DFT results

OFR2 predicts that AsNi₁₁Si₄ [Amm2, no. 38] (two solute atoms near each other) (remark: doubtful: it includes the strain energy of another functional's geometry) has an E(pair) − E(isolated defects) of 0.137 eV.

rev-vdW-DF2 predicts that Zr7TiCo4 [P1] (middle pair) (remark: doubtful: it includes the strain energy of another functional's geometry) has an E(pair) − E(isolated defects) of -0.038 eV.

r2SCAN gives As₄HgIn₇P₄ [P1, no. 1] (well-separated dopants) (remark: doubtful: the cell, or its vacuum, may be too small for this result) an E(pair) − E(isolated defects) of 0.070 eV.

PET-OMAD-S (machine-learned potential) predicts that Al₇Au₁₆Ge [P4/mmm, no. 123] (well-separated dopants) has an E(pair) − E(isolated defects) of -0.019 eV.

PBEsol gives NbSe₈Zn₇ [Cm, no. 8] (two solute atoms near each other) (remark: doubtful: the cells may be in different spin or electronic states, so their differences needn't come from the stated change) an E(pair) − E(isolated defects) of -0.728 eV.

MACE-MPA-0 (machine-learned potential) gives CoGa₇N₈ [P4/mmm, no. 123] (well-separated dopants) an E(pair) − E(isolated defects) of 0.269 eV.

PET-OMAD-S (machine-learned potential) gives Nb3W9S16Cl2Te6 [P3] (close pair) (remark: doubtful: it includes the strain energy of another functional's geometry) an E(pair) − E(isolated defects) of 0.316 eV.

HISS gives C₂₄Mo₁₃Si₂Ti₁₃ [P1, no. 1] (middle impurity pair) (remark: doubtful: it includes the strain energy of another functional's geometry) an E(pair) − E(isolated defects) of -0.555 eV.

GAM gives Hg7ZnAsTe7 [Cm] (middle pair) (remark: doubtful: it includes the strain energy of another functional's geometry) an E(pair) − E(isolated defects) of 0.146 eV.

SOGGA11 predicts that AgAs₄Cu₇Sr₂ [Pm, no. 6] (middle impurity pair) (remark: doubtful: it includes the strain energy of another functional's geometry) has an E(pair) − E(isolated defects) of -0.032 eV.

vdW-DF-cx gives In3Si3PTe8 [P1] (close pair) (remark: doubtful: it includes the strain energy of another functional's geometry) an E(pair) − E(isolated defects) of 0.064 eV.

SCAN+rVV10 gives Mg8PSe7 [Immm] (close pair) (remark: doubtful: it includes the strain energy of another functional's geometry) an E(pair) − E(isolated defects) of -0.709 eV.

BEEF-vdW predicts that As₈Ga₆In₃Te [Cm, no. 8] (middle impurity pair) (remark: doubtful: it includes the strain energy of another functional's geometry) has an E(pair) − E(isolated defects) of 0.451 eV.

LDA predicts that Al₄Pt₁₁Sn [Pm, no. 6] (well-separated dopants) (remark: doubtful: it includes the strain energy of another functional's geometry) has an E(pair) − E(isolated defects) of 0.552 eV.

MACE-MPA-0 (machine-learned potential) predicts that CLa₄Ni₃O₇ [C2, no. 5] (middle impurity pair) has an E(pair) − E(isolated defects) of 0.531 eV.

LDA gives Ge₅MoN₈ [Pm, no. 6] (middle impurity pair) (remark: doubtful: it includes the strain energy of another functional's geometry) an E(pair) − E(isolated defects) of -0.494 eV.